{"compound": "Ca₅Cu", "space_group": "P4/mmm", "method": "r2SCAN", "NN Ca–Cu separation [Å]": 3.12, "minimum Ca–Ca interatomic distance [Å]": 3.37}
{"compound": "RbPrCr₂O₈", "space_group": "P3̄m1", "method": "r2SCAN", "remark": "4f levels left out", "energy above hull (E_hull) [meV atom⁻¹]": 12, "density [g/cm^3]": 3.24}
{"compound": "MnPt₂Zn₈", "space_group": "Immm", "method": "r2SCAN", "ρλ along the worst axis [×10⁻¹⁶ Ω m²]": 29.4}
{"compound": "Na₄TbY₃S₈", "space_group": "R3̄m", "method": "r2SCAN", "average electron effective mass [m0]": 0.57}